{"compound": "CrO3 (chromium trioxide)", "space_group": "Pm-3m", "method": "GGA-PBEsol", "remark": "not the ground state; doubtful", "density of states within about 0.2 eV of the Fermi energy [states/eV per atom]": 0.988, "mean Fermi velocity ⟨v_F⟩ [10⁵ m/s]": 2.761, "maximum local spin moment [μ_B]": 2.372}
{"compound": "pyrite-type lead dioxide", "space_group": "Pa-3", "system": "under uniaxial strain of +1% in the [111] direction", "method": "GAM", "strain energy [meV atom⁻¹]": 0.564, "axial stress under uniaxial loading (tensile positive) [GPa]": 1.526}